Calculated properties

Compound & Space group & System & Functional & Remark & Result \\
\hline
Co$_{6}$Si$_{4}$Zr & #187 & - & HSE12s & - & average DOS within approximately ±0.4 eV of the Fermi level 0.226 states/eV per atom \\
PtRhSi$_{2}$Y & #119 & $\mathrm{V_{Rh}}$ (q = 0), 25-atom simulation cell, with respect to the elemental phases & PET-MAD-S 1.6 (machine-learned potential) & - & formation energy 1.97 eV \\
CdGe$_{2}$Na$_{6}$ & #12 & - & HSE06 & - & average DOS within approximately ±0.2 eV of the Fermi level 0.049 states/eV per atom \\
In$_{5}$Nb$_{2}$ & #127 & - & PET-OMAD-S (machine-learned potential) & - & second-order elastic constant C$_{44}$ 46.55 GPa; Poisson's ratio (Voigt–Reuss–Hill average) 0.259; longitudinal wave speed c$_{L}$ in a polycrystal 4.467 km s⁻¹; transverse sound velocity v$_{t}$ of the polycrystalline aggregate 2.549 km s⁻¹; Θ$_{D}$ (elastic) 305.1 K \\
Au$_{8}$Ga$_{2}$Sc & #12 & (001) surface plane, 19.4 Å thick & HISS & - & workfunction 4.40 eV \\
Hg$_{2}$In$_{3}$P$_{3}$S$_{3}$Zn & #8 & - & PET-MAD-S 1.6+D3(BJ) (machine-learned potential) & - & isotropic shear modulus μ (Hill approximation) 25.98 GPa; Hill Young's modulus E$_{H}$ 68.65 GPa; maximum phonon frequency at Γ (simulation cell) 364.6 cm-1; ΔH$_{mix}$ relative to HgInPS (R3m) and ZnInPS (R3m) -5.111 meV per atom; Poisson's ratio (Voigt–Reuss–Hill average) 0.321; longitudinal wave speed c$_{L}$ in a polycrystal 4.171 km s⁻¹ \\
Bi$_{2}$O$_{6}$U & #164 & (10-10) surface plane, 10.0 Å thick & r2SCAN & - & surface energy 0.87 J/m^2 \\
AlIrMgRh & #216 & $\mathrm{Al_{Rh}}$ (q = 0), 32-atom simulation cell, with respect to the elemental phases & PET-MAD-S 1.6 (machine-learned potential) & - & formation energy 0.95 eV \\
Hf$_{2}$InNi$_{4}$Zn & #164 & - & PBEsol & - & mean atomic volume 14.7 Å³ per atom \\
Hf$_{2}$Mo$_{3}$Si$_{4}$ & #14 & (010) surface plane, 6.7 Å thick & HSEsol & doubtful: it includes the strain energy of another functional's geometry & surface energy 2.60 J/m^2 \\
CsPbBiCl6 & P312 & (11-20) surface, 3.7 Å film & HSE06 & - & calculated smallest valence-to-conduction band gap at the same k-point 3.966 eV \\
Mg$_{2}$Pd$_{3}$Sn$_{3}$ & #193 & (11-20) surface plane, 7.9 Å thick & BLYP & - & workfunction 4.09 eV \\